First-principles data

Task: estimate the DFT-r2SCAN result for Ba2AlNbO6 (space group Fm-3m, cubic).
Answer: static dielectric constant ε0 28

Q: What does DFT-r2SCAN give for RuOF3 (space group P2_12_12_1, orthorhombic)?
A: The centroid of the Ru-projected phonon DOS is 286 cm^-1, the centroid of the O-projected phonon DOS is 494 cm^-1 and the centroid of the F-projected phonon DOS is 336 cm^-1.

Q: What does HSE06 + spin-orbit coupling give for electron carriers in AgMg2AlTe4 (space group I-42m, tetragonal)?
A: The (S²σ/τ)_max at T = 300 K is 8.2 ×10¹⁰ W/(m K² s), the (S²σ/τ)_max at T = 600 K is 29 ×10¹⁰ W/(m K² s) and the (S²σ/τ)_max at T = 900 K is 50 ×10¹⁰ W/(m K² s).

Task: estimate the r2SCAN+rVV10 result for AgMg2GaSe4 (space group I-42m, tetragonal).
Answer: centroid of the Ag-projected phonon DOS 73 cm^-1, centroid of the Mg-projected phonon DOS 250 cm^-1, centroid of the Ga-projected phonon DOS 179 cm^-1 and centroid of the Se-projected phonon DOS 146 cm^-1

Q: What does r2SCAN + spin-orbit coupling give for β-CdUO4 (remark: The holes are so heavy that they may hop rather than move in bands, which the calculation assumes)?
A: The undoped a-axis Seebeck coefficient at 900 K is 914 μV/K, the intrinsic Seebeck coefficient along the b axis at 900 K is 985 μV/K and the intrinsic c-axis thermopower at 900 K is 357 μV/K.

Q: What does r2SCAN + spin-orbit coupling give for LaCuSe2 (space group P2_1/c, monoclinic)?
A: The intrinsic Seebeck coefficient along the direction of highest electrical conductivity at 600 K is 225 μV/K, the intrinsic Seebeck coefficient along the direction of highest electrical conductivity at 900 K is 159 μV/K, the undoped Seebeck coefficient along the second-best conducting direction at 600 K is -585 μV/K, the undoped Seebeck coefficient along the second-best conducting direction at 900 K is -368 μV/K, the thermopower S at 600 K (undoped, direction of third-highest electrical conductivity) is 302 μV/K and the thermopower S at 900 K (undoped, direction of third-highest electrical conductivity) is 106 μV/K.

Task: estimate the r2SCAN+rVV10 result for Ag3TaSe4 (space group P-43m, cubic) (remark: without LO-TO splitting).
Answer: top zone-centre optical mode 250 cm^-1

Task: estimate the DFT-r2SCAN result for CaGa2O4 (space group Pna2_1, orthorhombic) (temperature: 600 K).
Answer: upper cut-off frequency enclosing 50% of the integrated spectral thermal conductivity κ(ω) for 100 nm grains 49 cm^-1 and upper cut-off frequency enclosing 90% of the integrated spectral thermal conductivity κ(ω) for 100 nm grains 204 cm^-1

Task: estimate the r2SCAN+rVV10 result for DyCl3 (space group Cmcm) (at 300 K).
Answer: median mean free path of heat-carrying phonons 25 nm, median vg (heat carriers) 2.2 km/s and median relaxation time τ of the heat carriers 11 ps

Task: estimate the HSE06 + spin-orbit coupling result for holes in Zn2SnSiN4 (space group Pmn21).
Answer: (S²σ/τ)_max at T = 300 K 15 ×10¹⁰ W/(m K² s), (S²σ/τ)_max at T = 600 K 33 ×10¹⁰ W/(m K² s) and (S²σ/τ)_max at T = 900 K 49 ×10¹⁰ W/(m K² s)

Q: What does r2SCAN + spin-orbit coupling give for K2PdS2 (space group Immm, orthorhombic) (remark: The undoped crystal's own electrons and holes change the coefficient by 10 μV/K or more up to 10¹⁸ per cm³ at 900 K, and the second set's often at heavier doping and lower temperature too. Those values hang on the gap, and on giving electrons and holes the same relaxation time. r2SCAN usually makes a gap too narrow. HSE06 gives these bands a gap of 2.24 eV)?
A: The equilibrium electron-hole pair density of the undoped crystal at 900 K is 2.8e+17 cm⁻³.

Q: What does r2SCAN+rVV10 give for HfP2S6 (space group R3) (at 600 K)?
A: The upper cut-off frequency enclosing 50% of the integrated spectral thermal conductivity κ(ω) for 100 nm grains is 47 cm^-1 and the upper cut-off frequency enclosing 90% of the integrated spectral thermal conductivity κ(ω) for 100 nm grains is 79 cm^-1.